DFT results

crystal, symmetry, functional, remark, ΔH_mix relative to Hf₃Fe₂Ni (P4/mmm) and Ti₃Fe₂Ni (P4/mmm) [meV atom⁻¹]
Hf-Ti-Fe-Ni compound Hf₅TiFe₄Ni₂, I4/mmm, DFT (LDA), doubtful: it includes the strain energy of another functional's geometry, 8.401